DFT results

## Si adatom on ZrSi2(001) (C49 structure, Si/Zr termination), bulk-truncated surface
r2SCAN + transition-state theory with r2SCAN vibrations results
remark: this method missed its lab check on pure metals' adatoms; a lower path may exist; uses lower magnetic states in which it wasn't relaxed; this ideal face wouldn't be stable in equilibrium
lg D_defect (D in cm²/s, 300 °C, ⊥ [100]): -17.5